Computed values

According to HSE06, rhombohedral BiVCl6 (R-3, No. 148) (uniaxial [0001] strain of -2%) has a highest spin moment of any atom of 1.877 μB.